Computed values

Hf2CN(1 1 0) slab (space group P4/mmm, No. 123), 4.5 Å film by PBEsol -> density of states within about 0.2 eV of the Fermi level 0.263 states/eV per atom
CoSBr (space group Pmmn, No. 59), 2D sheet, 2 layers by PBE -> density of states within about 0.2 eV of the Fermi level 0.296 states/eV per atom
TiGe2 (space group Immm) by PBEsol -> density of states within about 0.2 eV of the Fermi level 0.548 states/eV per atom, mean Fermi velocity 5.627 10⁵ m/s
AuCuSn8(1 0 0) slab (space group C222, No. 21), 10.0 Å film by revPBE -> density of states within about 0.2 eV of the Fermi level 0.459 states/eV per atom
AuAg3(0001) slab (space group P63/mmc, No. 194), 9.6 Å film by PW91 (remark: doubtful) -> density of states within about 0.2 eV of the Fermi level 0.205 states/eV per atom
In2GaN2As (space group Imm2, No. 44) by r2SCAN -> density of states within about 0.2 eV of the Fermi level 0.146 states/eV per atom
TiPdSi2 (space group Pmc21, No. 26) by r2SCAN -> density of states within about 0.2 eV of the Fermi level 0.388 states/eV per atom
D019 WCo3 (space group P63/mmc), (0001) surface, 4.0 Å film by PBEsol -> density of states within about 0.2 eV of the Fermi level 1.134 states/eV per atom, spin polarisation near the Fermi level -67.66 %, largest spin moment on one atom 0.781 μB